Computed values

At the DFT (PBEsol) level, the band of the torsion of OH2 bonded to La (mixed with the rock of OH2 bonded to La; one mode per cell) at the reacting site after the step La-O-H* + Hf(NMe2)4 → La-O-Hf(NMe2)3* + HNMe2 (earlier: LaCp3 binds at O-H and loses Cp as CpH, then H2O replaces the grafted group's Cp with OH, releasing CpH (twice)) on α-cristobalite SiO2(101) with 4.9 single silanols per nm² (1.6 nm² cell) (remark: not checked against measurements; another conformer than in r2SCAN+rVV10; other bonds also changed, which the equation doesn't show; the product may have lower forms) shows an IIR per cell (E ⊥ surface) of 41 km/mol.